DFT results

## cyclic C(CHCH₃)CHCHCHCH adsorbed on the Ir(211) surface
RPBE//rev-vdW-DF2 results
remark: the same calculation in rev-vdW-DF2 missed its lab check on binding energies
harmonic ΔG_ads at 200 °C, 10 Pa: -0.63 eV
harmonic ΔG_ads at 300 °C, 10 Pa: -0.32 eV
harmonic ΔG_ads at 400 °C, 10 Pa: -0.01 eV

## single hydrogen atom at an oxygen vacancy site in a-Ga₂O₃, mean over sites
r²SCAN results
remark: a learned potential made the glass; not checked against measurements; leaves out levels buried in the valence band, so may be too shallow
occupied defect-state KS energy minus CBM energy, charge -1: -1.24 eV

## AlHF* on Al-terminated Al₃Ti(110)
rev-vdW-DF2 results
minimum adsorbate–surface Al–Ti distance: 2.67 Å
shortest bond from adsorbate Al to surface Al: 2.81 Å
minimum adsorbate–surface F–Al distance: 1.89 Å
intra-adsorbate Al–F bond length: 1.88 Å
intra-adsorbate Al–H bond length: 1.60 Å

## diamond cubic Si, substitutional Sb atom paired with interstitial F, in its lowest form at each charge
DD-r2SCAN results
relaxation volume ΔV_rel of the 0 charge state: 19.2 Å^3
strain derivative of the formation energy in charge state 0 under tensile biaxial strain in the (001) plane: -150 meV/%
minimum ∂E_form/∂ε over orientations, uniaxial tension along [110] with lateral relaxation, charge state 0: -72 meV/%
rate of change of the formation energy with uniaxial-stress tensile strain along [110], q = 0, highest value over orientations: -69 meV/%

## H-covered InP(001)-2×2, neutral Ge atom on In's site, one H on each dimer, 1.39 nm² cell
r2SCAN+rVV10 results
average Ge–host bond length for Ge in the second atomic layer: 2.49 Å
mean length of the Ge atom's bonds to the host (in the fourth atomic layer): 2.35 Å
average Ge–host bond length for Ge in the sixth atomic layer: 2.43 Å
mean length of the Ge atom's bonds to the host (in the eighth atomic layer): 2.44 Å
mean length of the Ge atom's bonds to the host (in the tenth atomic layer): 2.45 Å

## bare, unpassivated (101) surface of the anatase polymorph of TiO₂, Mo atom (bonded to 2 O and 2 Cl, and to O of the surface) of intact adsorbed MoO2Cl2, coverage 0.86 per nm²
r2SCAN on r2SCAN+rVV10 geometries results
remark: partly dissociated, with a bond stretched by over 18%
Mo Bader charge (ground state): 2.58 e

## gaseous Fe(CO)4(NCMe), name: (acetonitrile)tetracarbonyliron
ωB97M-V//ωB97X-D3(BJ) results
remark: not checked against measurements; far from the other functionals; the double hybrid and the other functionals disagree
ionization energy (adiabatic): 6.16 eV

## amorphous In-Ga oxide (In:Ga = 3:1), In atom (bonded to 6 O at 2.11 to 2.50 Å), defect-free, quenched sample 3
r2SCAN with semicore states results
remark: such values missed their lab check, which had only other elements; a learned potential made the glass
¹¹⁵In quadrupolar coupling constant C_Q: 246 MHz

## C2 on the mixed cobalt/silicon-terminated CoSi (100) surface
optB88-vdW//rev-vdW-DF2 results
remark: the same calculation in rev-vdW-DF2 missed its lab check
formation energy ΔEf with respect to gaseous CH₄ and H₂: 4.00 eV

## low-density amorphous InGaZnO₄ (5.24 g/cm³), O atom (bonded to 1 In, 1 Ga and 1 Zn at 1.77 to 2.11 Å), defect-free, quenched sample 7
HSE06 on r2SCAN geometries results
remark: such values missed their lab check; a learned potential made the glass
¹⁷O C_Q: 5.22 MHz

## pseudomorphic Mg/W(100), 1 monolayer
r2SCAN+rVV10 results
remark: the slab's magnetism may be an artefact
workfunction: 3.14 eV
nearest-neighbour distance between first-layer atoms and substrate W atoms: 2.85 Å
q_Bader per atom (first layer): 1.35 e
abs(ms) per atom in the topmost layer, Hirshfeld partitioning: 0.00 μ_B

## W in place of one Si atom 0.3 Å below the Si-terminated C49-TiSi2(021) surface, axes a < c < b
RPBE on rescaled rev-vdW-DF2 geometries results
remark: the same calculation in rev-vdW-DF2 missed its lab check on pure metals; the real surface would probably be partly covered by its own adatoms
energy to replace one silicon atom with tungsten using the elemental solids as reservoirs: 2.48 eV
energy change on moving the impurity to this site from an equivalent site 5.1 Å below the surface: 0.00 eV

## (0001) slab in vacuum with 2 cation layers cleaved from bulk wurtzite GaN (space group P6_3mc), 2×2 cell, with 3 × (OH⁻ added on the positive face and H⁺ added on the negative face) per 35 Å² cell
r2SCAN+rVV10 results
remark: not checked against measurements
layer-averaged cation Bader charge (cation layer 1, numbered from the positive face of the polarisation): 1.69 e
layer-averaged cation Bader charge (cation layer 2, numbered from the positive face of the polarisation): 1.63 e

## Zn on W's site in free-standing monolayer 2H-WS2
rev-vdW-DF2 results
remark: such values missed their lab check
(+/0) donor level above the valence band: 0.07 eV
(+/0) donor level below the conduction band: 1.79 eV
ε(+1/0) − E_vac: -5.86 eV
(0/-) acceptor level above the valence band: 1.09 eV
(0/-) acceptor level below the conduction band: 0.77 eV
ε(0/-1) − E_vac: -4.84 eV

## reaction Ni(acac)* → Ni* + acac* on Ni(111), acac: acetylacetonate
rev-vdW-DF2 results
remark: this method puts whole depositions too far uphill
ΔE_rxn (species adsorbed separately): 0.36 eV

## gaseous Ni(tmeda)(SiH3)Cl, tmeda: tetramethylethylenediamine
ωB97X-D3(BJ) results
electric dipole magnitude: 9.54 D

## amorphous mixed oxide of indium, gallium and zinc in the atomic proportions 4:1:1, O atom (bonded to 3 In and 1 Ga at 1.92 to 2.44 Å), defect-free, quenched sample 2
LAK on r2SCAN geometries results
remark: such values missed their lab check; a learned potential made the glass
¹⁷O C_Q: -1.91 MHz

## (101)-oriented α-cristobalite SiO₂ with 4.9 single surface silanol groups per square nanometer, etch step (*O)2TiF2 + H2O(g) → (*O)TiF2(OH) + *OH (H2O breaking the Ti-O back bond; once the site has reacted with 1 HF; Ti in place of the reacting Si atom; the site also has a dative bond to *OH), 1.63 nm² cell
HSE06-D3(BJ)//r2SCAN+rVV10 results
remark: not checked against measurements
adsorption energy E_ads before reaction (negative = exothermic): -0.62 eV
ΔE (separated reactants → product): 0.10 eV

## amorphous mixed oxide of indium, gallium and zinc in the atomic proportions 1:1:4, In atom (with a share of the trapped electrons; neighbours O at 2.19, 2.28, 2.34 and 2.63 Å; nearest metal In at 3.36 Å; 1.83 Å from the defect) at an O vacancy (charge 0; the missing O was bonded to 2 In and 2 Zn; nearest metals In at 1.8 Å, In at 2.2 Å, Zn at 2.4 Å, Zn at 3.0 Å and Zn at 3.4 Å)
LAK ΔSCF on r2SCAN geometries results
remark: not checked against measurements; a learned potential made the glass; it may ionize in a larger cell
In 3d XPS binding energy shift vs. the mean over In atoms in the defect-free film: -0.35 eV

## interstitial molecular H₂ in amorphous indium zinc oxide (In:Zn = 2:1), mean over sites beside voids
HSE06 results
remark: a learned potential made the glass; not checked against measurements; only 4 of 8 sites gave a value
lowest single-hop barrier (charge 0, from one H on metal and a hydroxyl to H2): 0.70 eV
lowest one-step dissociation barrier of H₂ to M–H and O–H (charge 0): 0.52 eV
barrier height of the easiest single hop of H₂ to a new site, charge state 0: 0.87 eV

## the reaction MoF4* → MoF3* + F* on Si-terminated hexagonal MoSi2(10-11)
harmonic transition-state theory on RPBE//rev-vdW-DF2 results
remark: the surface itself rearranges; a bond is so stretched that an adsorbate may be little more than its pieces
log10 of the reverse rate constant in s⁻¹ at 300 °C, per site at unit coverages: -0.4

## the 180° domain wall on (100) in polar orthorhombic (Pca21) ZrO2, with the tetragonal pattern reversed and the polar layers in register
r2SCAN+rVV10 results
remark: not checked against measurements
γDW: 249.1 mJ/m²
coherent domain-wall motion barrier per step, with O kept in its cation tetrahedron: 877.1 mJ/m²
threshold electric field for barrierless motion of the entire domain wall at 0 K (O stays in its cation tetrahedron): 67 MV/cm
change in polarization across the wall, with oxygen staying in its cation tetrahedron: 107.4 μC/cm²
lattice expansion perpendicular to the wall plane: -5 pm

## H adsorbed on clean AlN(101̄0), coverage 2.2 nm⁻², 0.93 nm² cell
HSE06//r2SCAN+rVV10 results
vacuum level offset between the modified and unmodified surfaces (modified minus unmodified), referenced to the bulk-like region of the slab: 0.24 eV

## zinc-blende CdS [F-43m], interstitial C
HSE06 results
remark: a lower state may be missing; this method missed its lab check
lowest stable charge state: 0.00 e